Simulation summary

With r2SCAN meta-GGA, we obtain for a neutral Ta-on-Ti antisite in TiTaSi (P31m) (27-atom cell) a mean outward shift of the defect site's first shell of neighbours of 0.014 Å and a largest shift of a host atom of 0.057 Å.
Calculations on La2PtSi (P21/m) with GGA-PBEsol yield a calculated band gap of 0.0 eV.